DFT results

According to AM05+SOC, Ag2ScInS4 in I-4, no. 82 (remark: doubtful: it includes the strain energy of another functional's geometry) has a mixing enthalpy with respect to I-42d AgInS2 and I-42d AgScS2 of 7.104 meV/atom.